Within hybrid DFT (HSE06), the (100) surface of CsTaSBr4 (space group C2) (16.9 Å film) is found to have a computed E_g^dir of 3.178 eV.